beryllium and silicon co-doped zinc blende GaN, 16.7 at.% Be and 16.7 at.% Si on the cation sublattice (cell and ions relaxed to zero stress, single Ga32Be8Si8N48 SQS cell) was studied in r2SCAN+rVV10 (remark: not checked against measurements), where its lattice parameter a equals 4.350 Å.

Within r2SCAN+rVV10, layered hexagonal phase of GaN containing magnesium at 16.7% and titanium at 16.7% of the cation sites, constrained to stay flat (wz (0001) in-plane lattice, ε_∥ = 0%, 1 SQS, Ga32Mg8Ti8N48) (remark: not checked against measurements) is found to have a lattice parameter a of 3.229 Å and a cell length c of 4.795 Å.

Within GGA-PBEsol, ZnO:Si with compensating cation vacancies, layered hexagonal with the layers fixed flat, cation-site fractions 2.08% Si and 2.08% vacant (cell and ions relaxed to zero stress, single Zn46SiO48 SQS cell) (remark: not checked against measurements) is found to have a lattice parameter a of 3.408 Å and a cell length c of 4.468 Å.

Within DFT-LDA, zinc blende ZnO with Al on 4.17% of the cation sites and compensating vacancies on 2.08% of the cation sites (stress-free, one quasi-random Zn45Al2O48 cell) is found to have a lattice parameter a of 4.481 Å.